Simulation summary

| crystal | case | theory | remark | result |
|---|---|---|---|---|
| a-SiO₂ slab with 4.1 surface OH per nm² | H2 adsorbed on a full inhibitor layer of benzotriazole (bound by benzotriazole + OH* → C6H4N3* + H2O; 2.1 per nm²), surface cell area 1.45 nm², p = 10 Pa | transition-state theory on rev-vdW-DF2//r²SCAN+rVV10 | r2SCAN+rVV10 missed its lab check on layers' densities and losses; one patch of a glass that a learned potential made; the slab has a lower form | log10 of the fractional coverage of physisorbed or chemisorbed intact molecules in equilibrium with the gas at 250 °C, not counting reactions -7.0 |
| amorphous Si₃N₄ with 4.3 NH₂ and 4.3 NH per 100 Å² of surface | RuO4 adsorbed on a full inhibitor layer of hexafluoroacetylacetone (enol) (bound by Hhfac + NH2* → C5HO2F6* + NH3; 1.7 per nm²), surface cell area 1.16 nm², p = 10 Pa | transition-state theory on HSE06-D3(BJ)//r²SCAN+rVV10 | not checked against measurements; one patch of a glass that a learned potential made; the slab has a lower form; with estimated vibrations | log10 of the fractional coverage of physisorbed or chemisorbed intact molecules in equilibrium with the gas at 250 °C, not counting reactions -8.7 |
| a-Al₂O₃ slab with 7.2 surface OH per nm² | MoO2Cl2 adsorbed on a full inhibitor layer of 1,2,4-triazole (bound by triazole + OH* → C2H2N3* + H2O; 2.7 per nm²), surface cell area 1.11 nm², p = 10 Pa | transition-state theory on optB88-vdW//r²SCAN+rVV10 | not checked against measurements; one patch of a glass that a learned potential made; the slab has a lower form; with estimated vibrations | log10 of the fractional coverage of physisorbed or chemisorbed intact molecules in equilibrium with the gas at 400 °C, not counting reactions -4.0 |
| bare Ru(0001) surface | tetrakis(ethylmethylamido)hafnium adsorbed on a full inhibitor layer of butylphosphonic acid (bound by BuPO3H2 → PC4H10O3* + ½ H2; 5.7 per nm²), surface cell area 1.57 nm², p = 10 Pa | transition-state theory on r²SCAN+rVV10 | not checked against measurements; the reference layer relaxed to a lower form; with estimated vibrations | log10 of the fractional coverage of physisorbed or chemisorbed intact molecules in equilibrium with the gas at 250 °C, not counting reactions -9.9 |
| a-HfO₂ slab with 6.7 surface OH per nm² | (cyclopentadienyl)trimethoxohafnium adsorbed on a full inhibitor layer of bis(dimethylamino)dimethylsilane (bound by SiMe2(NMe2)2 + H* → SiC4H12N* + C2H7N; 1.7 per nm²), less one molecule per cell,, surface cell area 1.19 nm², p = 10 Pa | transition-state theory on rev-vdW-DF2//r²SCAN+rVV10 | not checked against measurements; one patch of a glass that a learned potential made; with estimated vibrations | log10 of the fractional coverage of physisorbed or chemisorbed intact molecules in equilibrium with the gas at 250 °C, not counting reactions -5.6 |
| bare W(110) | bis(diethylamino)silane adsorbed on a full inhibitor layer of (dimethylamino)trimethylsilane (bound by SiMe3(NMe2) → SiC5H14N* + ½ H2; 2.0 per nm²), 1.48 nm² cell, gas at 10 Pa | transition-state theory on optB88-vdW//r²SCAN+rVV10 | not checked against measurements; it binds more strongly between the inhibitors; rates may be too high at low temperature; with estimated vibrations | log10 of the fractional coverage of physisorbed or chemisorbed intact molecules in equilibrium with the gas at 250 °C, not counting reactions -7.7 |